* eta2-CuAl (space group C2/m): r2SCAN meta-GGA unscreened plasma energy ħω_pl 6.8 eV, RMS Fermi speed 1.12 ×10⁶ m/s, spin-summed density of states at the Fermi energy 0.19 per eV per atom, electron–phonon mass-enhancement parameter λ 0.20, electron-phonon coupling parameter for transport 0.20, phonon energy at which the cumulative transport electron-phonon coupling reaches half its total 21 meV